DFT results

crystal & space group & functional & result & observed \\
\hline
tetragonal Co$_3$MoRu$_3$Ti & P4mm & WC & density of electronic states g(E) within roughly 0.2 eV on either side of the Fermi level 1.165 states/eV per atom & - \\
Pt & Fm-3m & DFT (PBEsol) & density of electronic states g(E) within roughly 0.2 eV on either side of the Fermi level 1.858 states/eV per atom; average v$_F$ 4.172 10⁵ m/s; Hill shear modulus 67.88 GPa; E$_{Hill}$ 189.3 GPa; elastic modulus C$_{11}$ 364.9 GPa; elastic modulus C$_{12}$ 266.6 GPa & shear modulus = 61 GPa (fcc, commercial purity), Young's modulus = 170 GPa (polycrystal, wire), C11 = 347 GPa (fcc), C12 = 251 GPa (cubic, single crystal, 298 K) \\
monoclinic cadmium metastannate & C2/m & MACE-MPA-0 (machine-learned potential) & volume 14.5 Å³ per atom & - \\
C54 titanium digermanide & - & DFT (r2SCAN) & ΔE (vs. Immm phase) -170.8 meV per atom & - \\